Simulation summary

SrLaGa2 [P-1], In substituting for Ga (8-fold site), 1 in 16 by DFT (r2SCAN) → N(E) within ~0.4 eV of EF 0.709 states/eV per atom